DFT results

hafnon (hafnium(IV) silicate), Sb_Hf defect, charge -2, spin 1/2, about D2d symmetry, nucleus: O with 1 Si at 1.61 Å and 1 Hf at 2.03 Å, 2.64 Å from the atom with the most spin, mean of 4 alike
functional: DD-PBE0 on HSE06 geometries
remark: this charge is never the stable one
isotropic part of the ¹⁷O hyperfine tensor: -93.2 MHz
electron–nuclear dipolar coupling constant T for ¹⁷O (A∥ = A_iso + 2T): -8.85 MHz
¹⁷O nuclear quadrupole coupling e²Qq/h: -4.01 MHz
atomic spin population (Voronoi partitioning): 0.081 electrons

InGaZnO4 (space group P2/m), Mg on Zn's site next to Zn on Ga's site, with its cations ordered, net spin 1 μB at charge 0 and 0 μB at charge -1
functional: DFT-HSE06
remark: such energies were too low in their lab check
vertical transition energy for radiative electron capture, initial charge state 0: 1.31 eV
E_opt (vertical), hole photoionization to the valence band from charge 0: 1.71 eV

amorphous Ta2O5 surface at a coverage of 4.7 OH per nm², C atom (in C4H10Al; bonded to 3 H and C; C-C 1.53 Å) of the adsorbed product of the step O-H* + AlEt3 → O-AlEt2* + C2H6, adsorption density 0.79 nm⁻²
functional: PBEsol ΔSCF on r2SCAN+rVV10 geometries
remark: its lab check passed, but had no case like this; one small patch, and a learned potential made the glass; the surface is metastable, as it has a lower form; the product may have lower forms
BE(C 1s) relative to E_vac of the surface prior to adsorption (single-line experimental calibration): 289.20 eV

β-Si3N4(0001) with 6.0 NH2 and 6.0 NH per nm², band of the antisymmetric N-H stretch of NH2 bonded to Hf (2 modes per cell) at the reacting site after the step N-Hf(NH2)(NEtMe)2* + NH3 → N-Hf(NH2)2(NEtMe)* + HNEtMe (earlier: Hf(NEtMe)4 binds at N-H and loses NEtMe as HNEtMe, then NH3 replaces the grafted group's NEtMe with NH2, releasing HNEtMe), 1.5 nm² cell
functional: r2SCAN+rVV10
remark: the product may have lower forms
average length of the stretching bonds: 1.012 Å
longitudinal Cartesian force constant between the bonded atoms: 41.7 eV/Å²